{"compound": "Hf2PdN", "space_group": "P63/mmc", "method": "MS2", "average DOS within approximately ±0.2 eV of the Fermi level [states/eV per atom]": 0.607}
{"compound": "AuSbSn", "space_group": "F-43m, no. 216", "method": "LAK", "heat of formation [eV atom⁻¹]": 0.13}
{"compound": "RuW2Mo3", "space_group": "P4/mmm, no. 123", "method": "TPSS", "average DOS within approximately ±0.2 eV of the Fermi level [states/eV per atom]": 0.967}
{"compound": "ordered Ge0.5Si5.5C", "space_group": "R3m, no. 160", "method": "HSE", "average DOS within approximately ±0.4 eV of the Fermi level [states/eV per atom]": 0.036}
{"compound": "Cu4PdCa", "space_group": "F-43m, no. 216", "method": "r²SCAN", "average DOS within approximately ±0.2 eV of the Fermi level [states/eV per atom]": 0.248}
{"compound": "K2TeO3", "space_group": "P321", "method": "TASK", "average electron effective mass [m_0]": 1.47}
{"compound": "TeSeO6", "space_group": "Pnn2, no. 34", "method": "AK13", "orientationally averaged effective hole mass (harmonic average) [m_0]": 2.822}
{"compound": "AgCuGa2S2Te2", "space_group": "C2", "system": "on the lattice of AgCuIn2S2Te2", "method": "HSE", "calculated Eg (direct) [eV]": 0.974}